Calculated properties

compound  system  method  remark  segregation energy from the film's middle (negative if favorable) [eV per N]
freestanding HfO₂ membrane with (111) faces and 6 cation layers, derived from the polar oIII polymorph (Pca2_1)  polar axis c, with 1 × (OH⁻ added on the positive face and H⁺ added on the negative face), doped with 2 N for O and 1 O vacancy per 45 Å² cell, dopants in the outermost cation layer at the polarization's negative face  r2SCAN+rVV10  this method missed its lab check; includes a lasting rearrangement of the host; the doped film is only metastable with the dopants in the middle  -0.851